cubic TlSbO3(331) surface (No. 227); r2SCAN+rVV10 (remark: may be polar); surface energy per unit area 1.17 J/m^2